Task: estimate the r²SCAN result for Hf2Au (space group I4/mmm).
Answer: density of electronic states g(E) within roughly 0.2 eV on either side of the Fermi level 0.310 states/eV per atom and ⟨vF⟩ 5.468 10⁵ m/s

Task: estimate the revPBE result for a film with its surfaces parallel to the (111) planes of tungsten (around 7 angstroms thick, outermost tungsten swapped out for tantalum) (remark: doubtful).
Answer: density of electronic states g(E) within roughly 0.2 eV on either side of the Fermi level 0.550 states/eV per atom